First-principles data

When a Li_Sr center in Sr2Zr3O8 (space group #12) (defect formation energy minimized over growth conditions) is calculated with r2SCAN with HSE06 band edges (remark: further charges may be stable), the formation energy with Fermi level at valence band top (charge +1) is 1.87 eV, the formation energy with Fermi level at valence band top (charge 0) is 2.37 eV and the formation energy with Fermi level at valence band top (charge -1) is 3.56 eV. When a V_Cl center in Cs2GeCl6 (space group #225) (defect formation energy minimized over growth conditions) is calculated with r2SCAN+rVV10 with HSE06 band edges, the formation energy with Fermi level at valence band top (charge +1) is -1.78 eV, the formation energy with Fermi level at valence band top (charge 0) is 0.75 eV and the formation energy with Fermi level at valence band top (charge -1) is 3.83 eV.